DFT results

When the gas-phase ion-pair formation e⁻ + SbH2I → SbHI⁺ + H⁻ + e⁻ is calculated with B2GP-PLYP-D3(BJ)//ωB97X-D3(BJ) (remark: not checked against measurements), the 0 K thermochemical threshold energy is 10.10 eV.

When an added Ag atom in a-SiO2 (charge 0, mean over cells' lowest sites) is calculated with r2SCAN (remark: a learned potential made the glass), the net atomic charge of Ag from Bader analysis is 0.10 e and the net spin moment is 1 μ_B.

We ran transition-state theory on optB88-vdW//r²SCAN+rVV10 on the reaction O-H* + Ru(tmm)(CO)3 → O-Ru(CO)3(tmm·H)* (Ru(tmm)(CO)3 = tricarbonyl(trimethylenemethane)ruthenium) at a full inhibitor layer of butylphosphonic acid (bound by BuPO3H2 + OH* → PC4H10O3* + H2O; 5.4 per nm²), less one molecule per cell, on amorphous Al2O3 with 7.2 OH/nm² (1.11 nm² cell, gas at 10 Pa) (remark: not checked against measurements; from a constrained structure, not a true saddle; one patch of a glass that a learned potential made; the reference layer relaxed to a lower form; the slab has a lower form; with estimated vibrations) and found that its log10[k(250 °C)/s⁻¹] for the adsorbed precursor state reacting is -61.1.

When interstitial H next to interstitial N in 4H-SiC [P63mc] (net spin 1 μB at charge +1 and 0 μB at charge 0) is calculated with r2SCAN (remark: this method missed its lab check), the transition level ε(1+/0) measured from the VBM is 0.32 eV and the transition level ε(1+/0) measured down from the CBM is 2.29 eV.

We ran ωB97M-V/C-PCM//B3LYP-D4 on aqueous Ge–H oxidation of germanium, modeled as a Ge(GeH3)3-H cluster, with H2O2 as the oxidant (3 further explicit waters, etchant at 1 mol/L, one-step oxidation) (remark: this method missed its lab check; probably too high, as this functional overestimates saddles with a long O-O bond) and found that its free energy barrier from the separated reactants at 25 °C for forming Ge–O and H–O bonds and breaking Ge–H and O–O bonds with transfer of 4 H is 164.3 kJ mol⁻¹.

When NH adsorbed on bare anatase TiO2(101) (coverage 0.86 per nm², intact) is calculated with r²SCAN+rVV10 (remark: a bond of the surface opens), the adsorbate charge state from Bader charge analysis (net charge, electron gain negative) is -0.28 e, the E_vac(after adsorption) − E_vac(before adsorption) is 0.07 eV and the size of the Hirshfeld-partitioned spin moment on the adsorbed species is 0.00 μ_B.

When La4B2CI5 [C2/m] (r2SCAN structure, axes b < c < a) is calculated with HSE06 (remark: without dispersion, so weakly bound layers or chains may lie too far apart), the ρλ product (constant mean free path, from the direction-averaged conductivity) is 120 ×10⁻¹⁶ Ω m².

We ran PBE0-D3(BJ)//ωB97X-D3(BJ) on the gas-phase dipolar dissociation e⁻ + ZnBr → Zn⁺ + Br⁻ + e⁻ (remark: not checked against measurements) and found that its 0 K thermochemical threshold energy is 7.79 eV.

When an O atom (bonded to 3 In; 3.34 Å from the defect) at an O vacancy (charge +2; the missing O was bonded to 3 In; nearest metals In at 2.1 Å, In at 2.5 Å, In at 3.3 Å, In at 3.4 Å and In at 3.5 Å) in amorphous In2O3 (a-In2O3) is calculated with LAK on r²SCAN geometries (remark: such values missed their lab check; a learned potential made the glass; includes a lasting rearrangement of the glass), the NQCC C_Q for ¹⁷O is 3.71 MHz.

When the reaction N-H* + InMe3 → N-InMe2* + CH4 (first ligand exchange) on Si(100)-(2×1), with one NH2 and one H on each dimer, and every NH2 on the same side of the row (1.18 nm² cell) is calculated with ωB97M-V//r²SCAN+rVV10 (remark: r2SCAN+rVV10 missed its lab check on barriers), the activation energy from the adsorbed state is 1.24 eV, the transition state energy with respect to the isolated reactants is 0.24 eV and the Ea,rev (from adsorbed products) is 1.84 eV.

We ran B2GP-PLYP-D3(BJ)//ωB97X-D3(BJ) on gas-phase negative ion formation via e⁻ + TeBr(NH2) → Te(NH2)⁻ + Br (remark: not checked against measurements) and found that its 0 K thermochemical threshold energy is 0.74 eV.

When reacted CF2 (split into CF (on Ga and O) and F (on Ga and Zn)) on bare a-InGaZnO4 surface (coverage 0.86 per nm²) is calculated with r²SCAN on r²SCAN+rVV10 geometries (remark: one small patch, and a learned potential made the glass; other products may be lower), the change in vacuum level on adsorption (after minus before) is -0.29 eV.